Al₅Sb₃Se₃ [No. 25], +2.4% uniaxial strain along [010] by r²SCAN+D4 → m_h* (harmonic average over directions) 0.286 m₀
W2MoS2Se2Te2 [P3m1], -3% biaxial strain in the (0001) plane by r²SCAN+D3(BJ) → median energy of optical excitations 3.759 eV, energy relative to the unstrained structure 30.02 meV per atom, ⟨σ_∥⟩ (tension positive) -7.686 GPa